Simulation summary

diffusion of the W self-interstitial along the (103)[010] symmetric tilt grain boundary in C11b WSi2 by r2SCAN (remark: not checked against measurements; a path might leave an antisite behind; may depend on the cell's width) => diffusion barrier along [-301] 4.17 eV, lowest-direction migration energy relative to bulk 0.74 eV, migration barrier in the easiest direction minus the bulk's, plus the segregation energy -2.56 eV
BN (boron nitride) [F-43m], Sn hopping between interstitial positions, path: the lowest for long-range travel, charge +2 by HSE06 (remark: not checked against measurements) => migration energy ΔEm 7.14 eV
HfB2 (hafnium diboride) [P6/mmm], Al hopping between interstitial positions by RPBE on r²SCAN geometries (remark: not checked against measurements) => migration energy for three-dimensional diffusion 4.31 eV, energy of the true interstitial relative to the lowest-energy configuration, in which it occupies a host site 3.99 eV, activation energy for migration as a true interstitial, with no stop on a host atom's site 0.32 eV
diffusion of the pair of substitutional S and a vacancy on Ru sites in bulk RuAl by r2SCAN (remark: this method missed its lab check; the defect's lowest form includes an antisite, and might come apart; a path might leave an antisite behind) => activation barrier for migration 2.17 eV
Ta2C (tantalum hemicarbide) [P-3m1], vacancy-mediated Os diffusion, substituting for Ta, as a complex with a vacant Ta site by PBEsol on r²SCAN geometries (remark: not checked against measurements; activation energies built on it missed their lab check) => migration barrier within the (001) plane 3.22 eV, Em (3D), upper bound 3.80 eV, highest saddle-point energy for solute jumps, relative to the most stable solute–vacancy pair 3.15 eV
TaC (tantalum carbide) [Fm-3m], vacancy-mediated Na diffusion, substituting for Ta, as a complex with a vacant Ta site by r2SCAN (remark: not checked against measurements; activation energies built on it missed their lab check) => migration energy for three-dimensional diffusion 5.26 eV, highest saddle-point energy for solute jumps, relative to the most stable solute–vacancy pair 3.21 eV
diffusion of the pair of substitutional Mn and a vacancy on Si sites along the coincidence interface of tetragonal MoSi2(110) with Ti-terminated TiN(111), matched at 4:9 surface cells, rotated by 0.1°, TiN strained by 0.9% and 0.6% by RPBE (remark: the same calculation in r2SCAN missed its lab check; an idealized interface) => diffusion barrier along [-111] 1.79 eV, in-plane migration barrier perpendicular to [-111] 1.79 eV, lowest-direction migration energy relative to bulk 1.12 eV, migration barrier in the easiest direction minus the bulk's, plus the segregation energy -0.17 eV
diffusion of the pair of substitutional Mn and a vacancy on Si sites along the (110) twin boundary in MnP-type NiSi by RPBE (remark: not checked against measurements; a path might leave an antisite behind) => diffusion barrier along [001] 1.27 eV, diffusion barrier along [1-10] 1.27 eV, lowest-direction migration energy relative to bulk 0.11 eV, migration barrier in the easiest direction minus the bulk's, plus the segregation energy -1.18 eV
in-plane migration of the substitutional Co plus Al-site vacancy pair along the Σ3 (111)[1-10] symmetric tilt boundary of RhAl with the CsCl structure by RPBE (remark: not checked against measurements) => diffusion barrier along [1-10] 1.84 eV, diffusion barrier along [11-2] 1.84 eV, lowest-direction migration energy relative to bulk -0.54 eV, migration barrier in the easiest direction minus the bulk's, plus the segregation energy -1.34 eV
Re (rhenium) [P63/mmc], vacancy-mediated Zn diffusion, substituting for Re, as a complex with a vacant Re site by r2SCAN (remark: not checked against measurements) => migration energy for three-dimensional diffusion 1.81 eV, highest saddle-point energy for solute jumps, relative to the most stable solute–vacancy pair 1.30 eV, vacancy–solute binding energy, positive for attraction 0.19 eV
V2AlC [P63/mmc], Re migration by the vacancy mechanism, on Al's site, paired with a vacancy of Al by optB86b-vdW on r²SCAN geometries (remark: not checked against measurements; activation energies built on it missed their lab check) => migration barrier within the (001) plane 1.33 eV, highest saddle-point energy for solute jumps, relative to the most stable solute–vacancy pair 1.33 eV
Os [P63/mmc], Na migration by the vacancy mechanism, on Os's site, paired with a vacancy of Os by PBEsol on r²SCAN geometries (remark: not checked against measurements) => migration barrier within the (001) plane 3.09 eV, Em (3D), upper bound 3.22 eV, highest saddle-point energy for solute jumps, relative to the most stable solute–vacancy pair 0.70 eV, vacancy–solute binding energy, positive for attraction 0.49 eV
diffusion of the F interstitial or interstitialcy along the (11-22) twin boundary in WC-type TaN by RPBE (remark: not checked against measurements) => diffusion barrier along [1-100] 3.18 eV, diffusion barrier along [11-2-3] 0.35 eV, lowest-direction migration energy relative to bulk -3.02 eV, migration barrier in the easiest direction minus the bulk's, plus the segregation energy -7.53 eV
Ta2AlC [P63/mmc], Pd hopping between interstitial positions by PBEsol on r²SCAN geometries (remark: not checked against measurements) => migration barrier within the (001) plane 0.66 eV, solution energy at the highest saddle point, relative to bulk Pd 0.93 eV
RuSi [Pm-3m], Ni migration by the vacancy mechanism, on Ru's site, paired with a vacancy of Ru by r2SCAN (remark: not checked against measurements; an upper bound; activation energies built on it missed their lab check) => migration energy for three-dimensional diffusion 3.70 eV, highest saddle-point energy for solute jumps, relative to the most stable solute–vacancy pair 2.20 eV
diffusion of the O vacancy along the (100) twin boundary in monoclinic HfO2, charge 0 by HSE06 (remark: the same calculation in r2SCAN missed its lab check) => diffusion barrier along [010] 2.78 eV
diffusion of the pair of substitutional Cu and a vacancy on Co sites along the Σ11 (113)[1-10] symmetric tilt grain boundary in fluorite CoSi2 by PBEsol (remark: not checked against measurements; a path might leave an antisite behind; a lower path may exist) => diffusion barrier along [1-10] 4.34 eV, diffusion barrier along [33-2] 4.34 eV, lowest-direction migration energy relative to bulk 1.61 eV, migration barrier in the easiest direction minus the bulk's, plus the segregation energy 0.04 eV
diffusion of the O vacancy along the Σ5 (310)[001] symmetric tilt grain boundary in rock-salt MgO, charge +2 by r2SCAN (remark: this method missed its lab check; no finite-size charge correction) => diffusion barrier along [001] 1.55 eV, diffusion barrier along [1-30] 2.21 eV, lowest-direction migration energy relative to bulk -0.67 eV
Ti (titanium) [P63/mmc], vacancy-mediated Rh diffusion, substituting for Ti, as a complex with a vacant Ti site by PBEsol on r²SCAN geometries (remark: not checked against measurements; a lower path may be missing) => migration energy for three-dimensional diffusion 0.71 eV, highest saddle-point energy for solute jumps, relative to the most stable solute–vacancy pair 0.71 eV
diffusion of the interstitial B along the coincidence interface of Al3Sc(111) with O-terminated α-quartz SiO2(0001), periodic interface cell with 3:4 surface cells, 30° between the lattices, SiO2 strain 1.7% × 1.7% by r2SCAN (remark: this method missed its lab check; an idealized interface; some host atoms leave their sites in the lowest form; may depend on the cell's width; depends on the coverage, as the displaced atoms near their own image; a lower structure may exist) => diffusion barrier along [10-1] 1.67 eV, diffusion barrier along [-12-1] 1.67 eV, lowest-direction migration energy relative to bulk -0.06 eV, migration barrier in the easiest direction minus the bulk's, plus the segregation energy -2.05 eV
cubic boron arsenide, Co hopping between interstitial positions, path: the lowest for long-range travel, charge 0 by HSE06 (remark: not checked against measurements) => migration energy ΔEm 1.42 eV, activation volume for migration (positive when the barrier increases with pressure) 3.8 Å^3, biaxial strain sensitivity of the activation energy for migration, (001) plane, tension positive, signed minimum over orientations -65 meV/%, highest slope of migration energy vs. tensile biaxial strain in the (001) plane among hop orientations -47 meV/%, lower limit over orientations of the slope of hopping barrier versus tensile strain, uniaxial loading along [110] -57 meV/%, (∂Em/∂ε)_max over orientations, uniaxial stress along [110], tension positive 11 meV/%
3C-silicon carbide [F-43m], Pt hopping between interstitial positions, path: the lowest for long-range travel, charge +2 by r2SCAN (remark: not checked against measurements) => migration energy ΔEm 2.31 eV
anatase (titanium dioxide), Hf hopping between interstitial positions, path: the lowest for long-range travel, charge +4 by r2SCAN (remark: not checked against measurements) => migration energy ΔEm 2.03 eV, activation volume for migration (positive when the barrier increases with pressure) -2.6 Å^3, biaxial strain sensitivity of the activation energy for migration, (001) plane, tension positive 31 meV/%, lower limit over orientations of the slope of hopping barrier versus tensile strain, uniaxial loading along [100] -98 meV/%, (∂Em/∂ε)_max over orientations, uniaxial stress along [100], tension positive 124 meV/%
MoC (molybdenum monocarbide) [P-6m2], vacancy-mediated Pd diffusion, substituting for Mo, as a complex with a vacant Mo site by optB86b-vdW on r²SCAN geometries (remark: not checked against measurements; activation energies built on it missed their lab check) => migration barrier within the (001) plane 3.29 eV, Em (3D), upper bound 3.56 eV, highest saddle-point energy for solute jumps, relative to the most stable solute–vacancy pair 2.98 eV